DFT results

formula; symmetry; case; method; result
CdHg3Zn3S7; R3m; -; DFT-r2SCAN; 50th-percentile optical transition energy 5.525 eV
ordered RbTe₀.₇₅Se₀.₂₅; Pm; -; Hartree-Fock; 50th-percentile optical transition energy 12.01 eV
Pb₂Cd₆S₇Se; P3m1; -; DFT-r2SCAN; 50th-percentile optical transition energy 5.312 eV
Sr₂SnO₄; P4₂/ncm; +1% strain along [001], no Poisson relaxation; DFT-PBEsol; "50th-percentile optical transition energy 8.314 eV; strain energy 0.796 meV/atom; σ (uniaxial, tension positive) 2.043 GPa"
Pb₃CdSe₄; Amm2; -; rev-vdW-DF2; 50th-percentile optical transition energy 2.552 eV
SnPtSe4; C2/m; -; rev-vdW-DF2; 50th-percentile optical transition energy 2.416 eV
Na2CdBr4; Cmmm; -1.5% uniaxial strain along [001]; HSE06+BSE; 50th-percentile optical transition energy 7.314 eV
Cs₆OSe₂; P-3m1; at 0.5 GPa; mTASK; 50th-percentile optical transition energy 9.130 eV
AgC₄N₃; Ima2; -; r2SCAN+rVV10; 50th-percentile optical transition energy 6.815 eV
Ba2Ca4TiO8; I4/mmm; -; DFT-r2SCAN; 50th-percentile optical transition energy 8.401 eV
AlSCl; R3m; -; rev-vdW-DF2; 50th-percentile optical transition energy 7.582 eV
SrCuSeF; P4/nmm; biaxial ε∥ = -0.75%, (001) plane; DFT-r2SCAN; "50th-percentile optical transition energy 6.140 eV; strain energy 0.790 meV/atom; mean in-plane stress σ∥ (positive = tensile) -0.832 GPa"
Ba₂Sc₂O₅; Pbam; at 4 GPa; DFT-PBEsol; 50th-percentile optical transition energy 8.062 eV
TiHf₃S₆Se₂; R-3m; -; DFT-r2SCAN; 50th-percentile optical transition energy 3.194 eV
Zr₂PtS₆; P-31m; biaxial ε∥ = -1%, (0001) plane; rev-vdW-DF2; "50th-percentile optical transition energy 2.914 eV; strain energy 1.811 meV/atom; mean in-plane stress σ∥ (positive = tensile) -1.265 GPa"
LuScCu₂O₂Se₂; P4mm; uniaxial strain ε = -1.5% along [110]; mBJ; 50th-percentile optical transition energy 5.970 eV
Sc3GaO6; R3; -; DFT-PBEsol; 50th-percentile optical transition energy 7.881 eV
Fr₂NiH₄; I4/mmm; -; DFT-r2SCAN; 50th-percentile optical transition energy 7.054 eV
SeOCl₂; P2₁/m; -; HLE17; 50th-percentile optical transition energy 5.900 eV
CsKCa2P2; P4mm; -; TPSS; 50th-percentile optical transition energy 4.022 eV
Ga₄Al₄P₅As₃; Pmm2; at 8 GPa; PBEsol+D3(BJ); 50th-percentile optical transition energy 4.600 eV
H₂Ca₂O₃; P-3m1; uniaxial strain ε = +0.8% along [11-20]; rev-vdW-DF2; "50th-percentile optical transition energy 9.452 eV; strain energy 0.186 meV/atom; σ (uniaxial, tension positive) 0.885 GPa"
Pb4GeS5; I4; -; DFT-r2SCAN; 50th-percentile optical transition energy 3.253 eV
CaCu₂SiTe₃S; Pc; -; DFT-PBEsol; 50th-percentile optical transition energy 3.700 eV